Calculated properties

Task: estimate the BLYP result for Pt2Ni3Al5 [P4/mmm].
Answer: DOS within ~0.2 eV of EF 0.374 states/eV per atom